Calculated properties

## α-quartz silica [P3221], H interstitial defect adjacent to Mg on the Si site (H_i–Mg_Si), charge 0, spin 1/2, about C1 symmetry, nucleus: O with 1 Si at 1.62 Å and 1 Mg at 1.87 Å, 2.61 Å from the atom with the most spin
r2SCAN on HSE06 geometries results
quadrupole coupling eQVzz/h of ¹⁷O: -6.68 MHz
net spin on the atom (in its Voronoi cell): 0.439 electrons

## a-In–Ga–Zn–O with cation ratio In:Ga:Zn = 3:1:2, O atom (bonded to 3 In and 1 Ga; 2.68 Å from the defect) at an O vacancy holding one H (charge +1; as H on metal; the missing O was bonded to 2 In, 1 Ga and 1 Zn; nearest metals Zn at 1.8 Å, In at 2.0 Å, In at 2.1 Å, Ga at 2.8 Å and Ga at 3.5 Å)
HSE06 on r2SCAN geometries results
remark: such values missed their lab check; a learned potential made the glass
quadrupole coupling C_Q of ¹⁷O: 3.79 MHz

## polar orthorhombic (Pca21) Hf0.5Zr0.5O2 with La on 18.8% of the cation sites and compensating vacancies on 4.69% of the O sites, stress-free, one quasi-random Hf13Zr13La6O61 cell, single domain, axis 1 the long one and 3 along the polarization as counted from fluorite
PBEsol results
remark: not checked against measurements
piezoelectric constant d31: -0.9 pm/V
piezoelectric constant d32: -0.9 pm/V
piezoelectric constant d15: -0.4 pm/V
piezoelectric constant d24: 9.6 pm/V

## transition state of the gas-phase reaction Hf(CH3O)(MeCp)2(CH3) + SiH3OH → Hf(OSiH3)(MeCp)2(CH3) + CH3OH, singlet path; second reactant: a molecular model of a lone silanol, in its smallest model; surface modeled: silica
ωB97X-D3(BJ) results
Hf-O distance (breaking bond): 2.15 Å
Hf-O Mayer bond order (breaking bond): 0.64
H-O distance (breaking bond): 1.14 Å
H-O Mayer bond order (breaking bond): 0.51
Hf-O distance (forming bond): 2.40 Å
Hf-O Mayer bond order (forming bond): 0.44

## m-hafnium oxide, Br on the O site (BrO), 3-fold Hf-coordinated O site, mean distance 2.08 Å, total magnetic moment 0 μB for q = +1 and 1 μB for q = 0
HSE06 results
remark: from an extrapolated curve; such values missed their lab check
relaxation energy (charge 0, from the geometry of charge +1): 0.68 eV
Huang Rhys factor (charge 0, from the geometry of charge +1): 17

## bulk solid phase of In2O3 [Ia-3], etch reaction 1/2 In2O3(s) + 3 HCl(g) + PEt3(g) → InCl3(PEt3)(g) + 1.5 H2O(g)
HSE06-D3(BJ)//r2SCAN+rVV10 results
remark: only r2SCAN+rVV10 has a lab check's verdict; the last uptake includes an O atom's return to its site
overall reaction energy per atom removed: -2.07 eV

## single Ru adatom on W(110) with Ir in a quarter of its top layer
RPBE results
remark: not checked against measurements; the added element's arrangement is assumed
hopping diffusion barrier in the easiest direction: 0.974 eV

## amorphous In-Ga-Zn oxide (In:Ga:Zn = 1:2:1), Ga atom (bonded to 4 O; 3.71 Å from the defect) at interstitial H (charge -1; as a hydroxyl; nearest metals Ga at 2.4 Å, In at 2.5 Å, Ga at 2.8 Å, Ga at 2.9 Å and In at 3.0 Å)
LAK on r2SCAN geometries results
remark: such values missed their lab check; a learned potential made the glass; it may ionize in a larger cell; metals trap two of the electrons, and in HSE06 such forms are almost never as stable as charge +1; includes a lasting rearrangement of the glass
quadrupole coupling C_Q of ⁷¹Ga: 18.4 MHz

## β-Si3N4(0001) (6.0 NH2/nm², 6.0 NH/nm²), N atom (in C10H24MoN3; bonded to C and Mo; one of 2 alike) of the adsorbed product of the step N-H* + Mo(NtBu)2(NMe2)2 → N-Mo(NtBu)2(NMe2)* + HNMe2, surface coverage 0.67 nm⁻²
HSE06 ΔSCF on r2SCAN+rVV10 geometries results
remark: its lab check passed, but had no case like this; the product may have lower forms
core-level N 1s binding energy (from the vacuum level of the adsorbate-free surface, calibrated to one measured line): 401.41 eV
core-level N 1s binding-energy shift (relative to the substrate's own line): 0.97 eV

## B diffusion into the Al-terminated Al3Ta(110) surface, 1.4 × 10¹⁴ B atoms/cm², migration from the most favorable site no deeper than 2.15 Å to the most favorable one 2.15–5 Å deep
r2SCAN+rVV10 on rescaled rev-vdW-DF2 geometries results
remark: not checked against measurements
overall barrier (without zero-point energy): 2.87 eV

## B in place of one Ru atom in the top plane of the stepped Ru(10-15) surface
r2SCAN+rVV10 on rescaled rev-vdW-DF2 geometries results
remark: the same calculation in rev-vdW-DF2 missed its lab check on pure metals
substitution energy (B taken from gaseous BH3 minus 3/2 H2, Ru returned to solid Ru): -1.33 eV
segregation energy (from the like site 3.9 Å deep, negative if this site is favored): -2.34 eV

## gaseous BF2I⁺, doublet, cation of: difluoroiodoborane
ωB97X-D3(BJ) results
zero-point energy: 0.267 eV

## NiAl(110) with 1.1 Cl per nm² on its terrace, etch step *Ni + *Cl → NiCl(g) (the Ni is an adatom, and takes Cl from the terrace), 0.92 nm² cell
rev-vdW-DF2//r2SCAN+rVV10 results
remark: not checked against measurements; another form of the site takes a further ligand with no barrier; the open-shell product is less sure
overall barrier (largest rise from any state to a later one, desorption included): 3.64 eV

## 1,3-dimethylimidazol-2-ylidene adsorbed on Si(100)-(2×1), with one OH and one H on each dimer, and every OH on the same side of the row, coverage 0.85 per nm², reacted: C5H9N2 (with H from the surface, unbound)
RPBE-D3//r2SCAN+rVV10 results
remark: not checked against measurements; other products may be lower
reactive adsorption energy from the gas (negative if exothermic): -1.20 eV

## C in place of one Al atom 5.4 Å below the Al-terminated Al3Ti(110) surface, C relaxes off the site
rev-vdW-DF2 results
height of C above the clean surface's top atoms: -5.32 Å
displacement of C from the lattice site: 2.34 Å
distance from C to the nearest Al: 1.97 Å
distance from C to the nearest Ti: 2.00 Å
Bader charge of C: -2.51 e
largest displacement of a host atom: 0.19 Å

## clean α-Al2O3(0001), surface Al atom (bonded to 3 O, and to C of the adsorbate; 0.4 Å above the adsorbate-free surface's top heavy atom) beside intact adsorbed pyrrole, surface coverage 0.73 nm⁻²
PBEsol ΔSCF on r2SCAN+rVV10 geometries results
core-level Al 2p3/2 binding-energy shift (relative to the substrate's own line): -0.24 eV